Computed values

PBEsol run on Sc6InN7 [R-3m], uniaxially strained by -3% along [11-20], zero transverse strain finished: mean nearest-neighbour (NN) spacing = 2.209 angstrom, smallest first-neighbour distance of nitrogen = 2.191 angstrom, d_max from N to its first coordination shell = 2.301 angstrom
PBE run on LiMn2S4 [I41/amd], keeping the LiMn2Se4 lattice finished: mean nearest-neighbour (NN) spacing = 2.500 angstrom, avg. NN distance at the S site (4 neighbors) = 2.510 angstrom
PBE run on Zr2Si [I4/mcm], keeping the Zr2Ga lattice finished: mean nearest-neighbour (NN) spacing = 2.821 angstrom, avg. NN distance at the Si site (10 neighbors) = 2.841 angstrom
PBEsol run on Nb2Ge3C5 [R3m], keeping the Nb2Si3C5 lattice finished: mean nearest-neighbour (NN) spacing = 1.952 angstrom, avg. NN distance at the Ge site (4 neighbors) = 1.937 angstrom
PBE run on Na6Sn2S7 [C2/c], -2.25% equibiaxial strain in (100), other strain components zero finished: mean nearest-neighbour (NN) spacing = 2.565 angstrom, smallest first-neighbour distance of tin = 2.378 angstrom, d_max from Sn to its first coordination shell = 2.462 angstrom
r2SCAN run on chalcopyrite ZnGeAs2, +4.5% equibiaxial strain in (001), other strain components zero finished: mean nearest-neighbour (NN) spacing = 2.514 angstrom, smallest first-neighbour distance of germanium = 2.506 angstrom, d_max from Ge to its first coordination shell = 2.506 angstrom
PBE run on Ti3MoSi3Ge [Pm], +3% equibiaxial strain in (001), other strain components zero finished: mean nearest-neighbour (NN) spacing = 2.555 angstrom, smallest first-neighbour distance of molybdenum = 2.611 angstrom, d_max from Mo to its first coordination shell = 2.850 angstrom
PBEsol run on HfZrV2O8 [C222], keeping the HfZrSi2O8 lattice finished: mean nearest-neighbour (NN) spacing = 1.893 angstrom, avg. NN distance at the V site (6 neighbors) = 1.884 angstrom